Calculated properties

DD-PBE0 on HSE06 geometries predicts that the V$_{\mathrm{Al}}$ defect in alpha-Al$_2$O$_3$ (charge -1, spin 1, about C1 symmetry, nucleus: Al with 6 O at 1.82 to 1.97 Å, 1.93 Å from the atom with the most spin) (remark: the isotropic part lacks core polarization) has an isotropic ²⁷Al hyperfine coupling a of -11.7 MHz and an axial ²⁷Al hyperfine coupling b (A∥ = a + 2b) of 0.69 MHz.
CCSD(T)//ωB97X-D3(BJ) predicts that dissociative electron ionisation of an isolated CH3CHFCH3 molecule into CH3CFCH3⁺, atomic hydrogen and 2 outgoing electrons (parent molecule: 2-fluoropropane) has a thermochemical threshold energy at 0 K of 11.30 eV.